Simulation summary

CsRbCd2Br6 [Fm-3m] | PBE (remark: doubtful: it includes the strain energy of another functional's geometry) | energy relative to the composition-weighted average of CsCdBr₃ and RbCdBr₃ in their Pm3̄m forms 0.397 meV per atom